| crystal | system | method | remark | elastic dipole P at charge 0, with P_ij = P δ_ij (positive for expansion of the host) [eV] |
|---|---|---|---|---|
| MgO | Zn_{Mg}, lowest formation energy configuration for each q | HSE06 | not checked against measurements | 1.0 |